Simulation summary

LAK on r2SCAN geometries run on a-InGaZnO4 at a low density of 5.24 g/cm³, O atom (bonded to 1 In and 2 Ga; 3.26 Å from the defect) at an O vacancy (charge +2; the missing O was bonded to 2 Ga and 2 Zn; nearest metals Zn at 1.8 Å, Zn at 2.5 Å, Ga at 2.5 Å, Ga at 2.6 Å and Zn at 3.5 Å) (remark: such values missed their lab check; a learned potential made the glass; includes a lasting rearrangement of the glass) finished: ¹⁷O C_Q = 5.10 MHz